Computed values

formula; symmetry; theory; electron effective mass [mₑ]
Bi2GeO5; Cmc2_1; HSE06 with spin-orbit coupling where it matters; 0.61